PBEsol predicts that monoclinic HfO2 has an energy relative to the Pbca phase of -9.43 meV atom⁻¹.